Computed values

According to PBEsol ΔSCF on r2SCAN+rVV10 geometries, a surface Mo atom (bonded to H and 10 Mo; level with the adsorbate-free surface's top heavy atom; one of 2 alike) beside reacted SiH3 (split into SiH (on Mo) and 2 × H (on Mo)) on bare Mo(110) (coverage 0.89 per nm²) (remark: its lab check passed, but had no case like this; other products may be lower) has an EB(Mo 3d5/2) (EF = 0, calibrated to one experimental line) of 227.70 eV and a Mo 3d5/2 binding energy shift relative to the substrate peak of -0.19 eV.